Calculated properties

indium gallium zinc oxide (R3m), substitutional vanadium on the In site, ordered structure, charge state +2, phonon-carrier scattering neglected, defect concentration 1×10²⁰ cm⁻³, directionally averaged by HSE06 (partly with r2SCAN force constants) + T-matrix and Boltzmann transport (remark: the same calculation in r2SCAN missed its lab check on dopants that give free carriers; the defect's scattering is probably a little low; the change in the bonds probably reaches beyond the atoms calculated; the real, disordered material conducts heat much less well) => LTC at 300 K with the defect modelled solely by changes in interatomic force constants 17.9 W m⁻¹ K⁻¹
the reaction (CH3)3CNH2* → (CH3)3CNH* + H* on Si-terminated hexagonal MoSi2(10-11) by optB88-vdW//rev-vdW-DF2 (remark: the same calculation in rev-vdW-DF2 missed its lab check) => activation energy from the adsorbed reactant 0.82 eV, apparent activation energy relative to the gas-phase reactant -0.45 eV